A (100)-oriented surface of SrAg<sub>2</sub>S<sub>2</sub> (#141) was studied in r2SCAN (remark: may be polar), where its surface energy σ equals 0.56 J m⁻².

Within r2SCAN, a (100)-oriented surface of Fe<sub>5</sub>Pt<sub>3</sub> (#139) is found to have a surface energy σ of 2.15 J m⁻².

Within r2SCAN, a (102)-oriented surface of ZrFeCo<sub>4</sub>Al<sub>2</sub> (#141) is found to have a vacuum work function of 4.31 eV.

YNiTiS5 (P3) was studied in r2SCAN+rVV10, where its formation energy equals -1.41 eV/atom.

Cu<sub>3</sub>Te<sub>4</sub>Cl<sub>4</sub> (#70) was studied in optB86b-vdW (remark: the magnetic order is undecided), where its magnetization M equals 0.08 μ_B/atom.

Within r2SCAN, ZnGeSiO<sub>5</sub> (#1) is found to have a density ρ of 4.47 g cm⁻³, a decomposition energy (negative if stable) of 41 meV per atom and an E<sub>coh</sub> per atom of 5.23 eV/atom.

Within r2SCAN, Co<sub>2</sub>Ni<sub>4</sub>B (#127) is found to have a formation energy of -0.08 eV/atom.

Cs9(CN)2I7 (Immm) was studied in r2SCAN, where its volume equals 50.7 Å³/atom.

Fe<sub>21</sub>Ga<sub>7</sub>O<sub>40</sub> (#5) was studied in r2SCAN+U, where its calculated band gap equals 0.83 eV.

Fe<sub>2</sub>MoO<sub>6</sub> (#60) was studied in r2SCAN+U, where its formation energy equals -1.78 eV/atom.

Within HSE06, Cs<sub>4</sub>(CN)I<sub>3</sub> (#160) is found to have a calculated band gap of 5.06 eV.

Within r2SCAN+U, manganese(III) fluoride (MnF<sub>3</sub>) (#15) (gap: HSE06, wavelength: 589, thickness: 500) is found to have a calculated Kane energy at the minimum direct band gap of 0.00 eV.

NbCrMnAl<sub>5</sub> (#107) was studied in r2SCAN, where its calculated band gap equals 0.00 eV.

Within r2SCAN, Fe<sub>4</sub>Al<sub>4</sub>Ge (#83) is found to have a formation energy of -0.10 eV/atom.

Within r2SCAN+U, FeV<sub>2</sub>O<sub>5</sub> (#2) is found to have a modulus of elasticity in shear of 62 GPa and a Young's modulus (Y) of 159 GPa.

YBiIrSe5 (C2/m) was studied in r2SCAN+rVV10, where its formation energy equals -0.84 eV/atom.

Within r2SCAN+rVV10, SbSiTe4 (P-1) is found to have a formation energy of -0.09 eV/atom.

Zr<sub>9</sub>C (#182) was studied in r2SCAN, where its formation energy equals -0.17 eV/atom.

Within r2SCAN+U, titanium(III) oxide (Ti<sub>2</sub>O<sub>3</sub>) (#70) is found to have a modulus of elasticity in shear of 89 GPa and a Young's modulus (Y) of 224 GPa. Experimentally, Ti2O3 (α-Al2O3 type, R-3c) has a shear modulus of 93.92 GPa (300 K, Hill average of single-crystal constants, ultrasonic pulse).

cobalt dioxide (CoO<sub>2</sub>) (#58) was studied in r2SCAN+U+rVV10, where its magnetization M equals 0.33 μ_B/atom.

Within r2SCAN+D4, Ge<sub>3</sub>As<sub>2</sub>Se<sub>6</sub> (#166) is found to have a magnetization M of 0.00 μ_B/atom.

CaYNiFeO<sub>6</sub> (#7) was studied in r2SCAN+U, where its density ρ equals 5.28 g cm⁻³.

FrNiO<sub>2</sub> (#64) was studied in r2SCAN, where its formation energy equals -1.21 eV/atom.

Mn<sub>6</sub>MoReN<sub>8</sub> (#216) was studied in r2SCAN, where its volume equals 12.1 Å³/atom.

Within r2SCAN+U, Cu<sub>2</sub>NiCl<sub>6</sub> (#12) is found to have an energy lowering from the most stable collinear to a spiral spin structure of 1.8 meV per magnetic atom, a modulation period of the spiral spin structure of 18 Å, a spin-spiral turn angle between the closest neighbors that turn, measured from collinear alignment of 67 ° and a spin-spiral twist rate q of 200 ° per nm.

K<sub>5</sub>Ti<sub>3</sub>F<sub>14</sub> (#128) was studied in r2SCAN+U (remark: the magnetic order is undecided), where its magnetization M equals 0.14 μ_B/atom.

Within diffusion Monte Carlo on cohesion (with LDA's fixed nodes, against r2SCAN+rVV10), SrBC2 (P21/c) is found to have a change in cohesive energy on going from DFT to diffusion QMC of -0.22 eV/atom.

LaCmAu<sub>2</sub> (#11) (transition: Néel) was studied in r2SCAN disordered spins, where its molecular-field Néel point from a spin-disorder calculation equals 147 K.

Within r2SCAN, HfNbNi<sub>2</sub> (#12) (remark: the magnetic order is undecided) is found to have a largest site-resolved magnetic moment of 0.18 μ_B, a J<sub>s</sub> of 0.09 T, a magnitude of the spin polarization at the Fermi level of 18 % and a FM stabilisation energy against the most favourable competing order of 0.0 meV per magnetic atom.

Zr<sub>5</sub>TiN<sub>2</sub> (#47) was studied in r2SCAN, where its formation energy equals -1.04 eV/atom.

Within r2SCAN+U, the (100) surface of Mn4B6O12Te (I-43m) is found to have a surface energy σ of 1.33 J m⁻².

Within r2SCAN+U, vanadium dioxide(M) (non-spin-polarized) is found to have a density ρ of 4.74 g cm⁻³. When VO2 (P21/c) is measured, the density is 4.65 g/cm³ (specific gravity).